Computed values

A surface O atom (bonded to H and Si, and to Hf of the adsorbate; donating an H bond to O; 0.9 Å below the adsorbate-free surface's top heavy atom) beside reacted Hf(NEtMe)4 (turned into C12H33HfN4 (with H from the slab, on O)) on amorphous SiO2 with 4.1 OH per nm² (coverage 0.69 per nm²) was studied in PBEsol ΔSCF on r2SCAN+rVV10 geometries (remark: its lab check passed, but had no case like this; one small patch, and a learned potential made the glass; the surface is metastable, as it has a lower form; other products may be lower), where its binding energy Eb of the oxygen 1s level with respect to the vacuum level of the surface without adsorbates (calibrated to one measured line) equals 537.89 eV and its XPS chemical shift of O 1s from the substrate component equals -0.27 eV. Within r2SCAN ΔSCF on r2SCAN+rVV10 geometries, a surface O atom (bonded to 3 Hf, and to Zr of the adsorbate; 1.3 Å below the adsorbate-free surface's top heavy atom) beside the adsorbed product of the step O-H* + Zr(NMe2)4 → O-Zr(NMe2)3* + HNMe2 on HfO₂(1̄11) (monoclinic, hydroxylated, 2.3 terminal OH nm⁻² + 2.3 bridging OH nm⁻²) (surface concentration Γ = 0.76 nm⁻²) (remark: its lab check passed, but had no case like this; the product may have lower forms) is found to have a binding energy Eb of the oxygen 1s level with respect to the vacuum level of the surface without adsorbates (calibrated to one measured line) of 535.08 eV, a XPS chemical shift of O 1s from the substrate component of -0.12 eV, an initial-state contribution to the substrate-referenced oxygen 1s binding-energy shift of -0.09 eV and an O 1s final-state shift vs. the substrate line of -0.03 eV.